- Al2AsSb [P3m1]: GGA-PBEsol cell volume per atom 26.0 Å³ per atom
- NbMoTe4 [No. 187], +1.2% biaxial strain in the (0001) plane: rev-vdW-DF2 electronic density of states near the Fermi level (within about 0.2 eV) 0.543 states/eV per atom, strain energy 2.784 meV atom⁻¹, mean in-plane stress σ_∥ (positive = tensile) 1.599 GPa